Calculated properties

## amorphous In-Ga oxide (In:Ga = 2:1), O atom (bonded to 2 In and 1 Ga; 2.91 Å from the defect) at an O vacancy holding two H (charge +2; as one H on metal and a hydroxyl; the missing O was bonded to 2 In and 2 Ga; nearest metals Ga at 1.8 Å, Ga at 1.9 Å, In at 2.7 Å, In at 3.2 Å and Ga at 3.5 Å)
LAK on r²SCAN geometries results
remark: such values missed their lab check; a learned potential made the glass; includes a lasting rearrangement of the glass
electric quadrupole coupling constant C_Q of the O-17 nucleus: 5.29 MHz

## amorphous In-Ga oxide (In:Ga = 1:5), O atom (bonded to 1 In and 2 Ga; 3.31 Å from the defect) at interstitial H (charge +1; as a hydroxyl; nearest metals Ga at 2.5 Å, Ga at 2.6 Å, In at 2.8 Å, Ga at 2.8 Å and Ga at 2.8 Å)
r²SCAN results
remark: such values missed their lab check; a learned potential made the glass; includes a lasting rearrangement of the glass
electric quadrupole coupling constant C_Q of the O-17 nucleus: 5.75 MHz
electric-field-gradient (EFG) asymmetry η: 0.89

## amorphous In-Ga-Zn-O (In:Ga:Zn = 3:1:1), O atom (bonded to 3 In and 1 Zn; 3.37 Å from the defect) at an O vacancy (charge +2; the missing O was bonded to 3 In and 1 Zn; nearest metals In at 2.2 Å, In at 2.4 Å, Zn at 2.7 Å, In at 2.7 Å and Zn at 2.9 Å)
r²SCAN results
remark: such values missed their lab check; a learned potential made the glass
electric quadrupole coupling constant C_Q of the O-17 nucleus: 1.63 MHz
electric-field-gradient (EFG) asymmetry η: 0.77

## amorphous In-Ga oxide (In:Ga = 1:2), O atom (bonded to 3 Ga at 1.88 to 1.95 Å), defect-free, quenched sample 3
r²SCAN with semicore states results
remark: such values missed their lab check; a learned potential made the glass
electric quadrupole coupling constant C_Q of the O-17 nucleus: 6.26 MHz

## amorphous In-Zn mixed oxide with a molar In-to-Zn ratio of 1:5, O atom (bonded to 3 Zn; to 4 Zn without the defect; 1.63 Å from the defect) at interstitial H (charge +1; as a hydroxyl; nearest metals Zn at 2.3 Å, Zn at 2.4 Å, Zn at 2.8 Å, Zn at 2.8 Å and Zn at 2.8 Å)
r²SCAN results
remark: such values missed their lab check; a learned potential made the glass
electric quadrupole coupling constant C_Q of the O-17 nucleus: 3.63 MHz
electric-field-gradient (EFG) asymmetry η: 0.69

## amorphous Ga-Zn oxide (Ga:Zn = 5:1), O atom (bonded to 2 Ga and 1 Zn; 3.42 Å from the defect) at an O vacancy (charge 0; the missing O was bonded to 1 Ga and 2 Zn; nearest metals Ga at 1.5 Å, Zn at 1.6 Å, Zn at 2.5 Å, Ga at 3.2 Å and Ga at 3.5 Å)
LAK on r²SCAN geometries results
remark: such values missed their lab check; a learned potential made the glass
electric quadrupole coupling constant C_Q of the O-17 nucleus: 5.18 MHz

## amorphous In-Ga-Zn-O (In:Ga:Zn = 2:1:3), O atom (bonded to 2 In, 1 Ga and 1 Zn at 1.88 to 2.23 Å), non-defective cell, melt-quench realization 5
LAK on r²SCAN geometries results
remark: such values missed their lab check; a learned potential made the glass
electric quadrupole coupling constant C_Q of the O-17 nucleus: -1.76 MHz

## amorphous Ga-Zn mixed oxide with a molar Ga-to-Zn ratio of 2:1, O atom (bonded to 3 Ga; 2.45 Å from the defect) at an O vacancy holding one H (charge -1; as H on metal; the missing O was bonded to 2 Ga and 2 Zn; nearest metals Ga at 1.6 Å, Ga at 2.1 Å, Zn at 2.4 Å, Zn at 3.3 Å and Zn at 3.4 Å)
r²SCAN results
remark: such values missed their lab check; a learned potential made the glass; metals trap two of the electrons; includes a lasting rearrangement of the glass
electric quadrupole coupling constant C_Q of the O-17 nucleus: 5.07 MHz
electric-field-gradient (EFG) asymmetry η: 0.39

## amorphous In-Ga mixed oxide with a molar In-to-Ga ratio of 3:1, O atom (bonded to 1 In and 2 Ga; 3.14 Å from the defect) at an O vacancy (charge +2; the missing O was bonded to 2 In and 1 Ga; nearest metals Ga at 2.0 Å, In at 2.5 Å, In at 3.0 Å, In at 3.2 Å and Ga at 3.4 Å)
HSE06 on r²SCAN geometries results
remark: such values missed their lab check; a learned potential made the glass; includes a lasting rearrangement of the glass
electric quadrupole coupling constant C_Q of the O-17 nucleus: 5.41 MHz

## amorphous In-Zn mixed oxide with a molar In-to-Zn ratio of 2:1, O atom (bonded to 1 In and 2 Zn at 1.91 to 2.30 Å), non-defective cell, melt-quench realization 5
LAK on r²SCAN geometries results
remark: such values missed their lab check; a learned potential made the glass
electric quadrupole coupling constant C_Q of the O-17 nucleus: 4.26 MHz

## amorphous In-Zn mixed oxide with a molar In-to-Zn ratio of 5:1, O atom (bonded to 1 In and 3 Zn; 3.21 Å from the defect) at an O vacancy holding one H (charge +1; as H on metal; the missing O was bonded to 3 In and 1 Zn; nearest metals In at 2.1 Å, In at 2.2 Å, In at 2.6 Å, Zn at 3.3 Å and In at 3.4 Å)
r²SCAN results
remark: such values missed their lab check; a learned potential made the glass
electric quadrupole coupling constant C_Q of the O-17 nucleus: 3.04 MHz
electric-field-gradient (EFG) asymmetry η: 0.74

## amorphous In-Ga-Zn oxide (In:Ga:Zn = 3:2:1), O atom (bonded to 3 In and 1 Ga; 3.57 Å from the defect) at interstitial H (charge +1; as a hydroxyl; nearest metals Zn at 2.3 Å, Ga at 2.4 Å, In at 2.6 Å, Ga at 3.0 Å and In at 3.0 Å)
HSE06 on r²SCAN geometries results
remark: such values missed their lab check; a learned potential made the glass
electric quadrupole coupling constant C_Q of the O-17 nucleus: 2.04 MHz